Crystal & System & Theory & Remark & Isotropic hyperfine constant a of iron-57 [MHz] & Anisotropic ⁵⁷Fe hyperfine coupling constant b (A∥ = a + 2b) [MHz] \\
\hline
monoclinic gallium oxide & substitutional Li impurity at the Ga site next to a substitutional Fe impurity at the Ga site, charge +1, spin 3, on the Ga site with 4 O at a mean 1.84 Å and the Ga site with 6 O at a mean 2.00 Å, about C1 symmetry, nucleus: Fe with 6 O at 1.71 to 2.13 Å, part of the defect and with the most spin & HSE & transition-metal guests' couplings missed their lab check; the orbital term is left out, and may be large & -12.4 & -2.71 \\
wurtzite gallium nitride & F in an interstitial position next to a substitutional Fe impurity at the Ga site, charge -1, spin 5/2, about Cs symmetry, nucleus: Fe with 1 F at 1.95 Å and 4 N at 1.98 to 2.06 Å, part of the defect and with the most spin & r2SCAN on HSE06 geometries & transition-metal guests' couplings missed their lab check; the orbital term is left out, and may be large & -12.7 & 0.15 \\